PBEsol+DMFT gives the (0001) facet of Sc$_3$Rh$_2$ in P$\bar{3}$m1, no. 164 (slab thickness = 5.5 Å) a largest lasting moment of a d shell in the paramagnet of 0.024 μB, a largest instantaneous moment of a d shell of 1.170 μB and a mass enhancement of the quasiparticles of 1.010.